DFT results

| compound | space group | case | method | result |
|---|---|---|---|---|
| Hf3AlN | Cmcm | Mo substituting for Hf (14-fold site), 1 in 18 | r2SCAN | lattice parameter a 3.289 Å; b 11.36 Å; c lattice constant 8.780 Å; average bond length at the dopant site (2 nearest neighbors) 2.227 Å; relative change in volume per atom -1.255 % |
| tetragonal Y3PdZn2 | P4/mmm, No. 123 | - | MACE-MPA-0 (machine-learned potential) | V/N 22.5 Å^3/atom |
| In2Ga2BAs5 | I-4m2 | - | PBEsol | modulus of rigidity (Hill average) 35.18 GPa; modulus of elasticity (Hill average) 90.32 GPa; elastic stiffness coefficient c11 114.6 GPa; elastic stiffness coefficient c12 38.21 GPa; elastic stiffness coefficient c13 51.83 GPa; elastic stiffness coefficient c33 114.6 GPa |
| monoclinic RuOs3P2O10 | C2/m, No. 12 | - | HSE06 | mean density of states in a window of roughly ±0.4 eV centred on EF 0.052 states/eV per atom |
| triclinic Nb4Ru5Ir(001) slab | P-1, No. 2 | 12.2 Å thick film | r2SCAN+SOC | work function Φ 4.01 eV |
| monoclinic Ti3TaNb | C2/m, No. 12 | - | HSE06 | mean density of states in a window of roughly ±0.2 eV centred on EF 0.880 states/eV per atom |
| orthorhombic FrNa2P | Pmmn, No. 59 | neutral francium vacancy (V_Fr), 32-atom host supercell, chemical potentials taken from the elemental phases | PBEsol | defect formation enthalpy ΔHf 1.48 eV |
| monoclinic Y6AsSe5(010) slab | C2/m, No. 12 | 18.1 Å thick film | WC | mean density of states in a window of roughly ±0.2 eV centred on EF 0.445 states/eV per atom |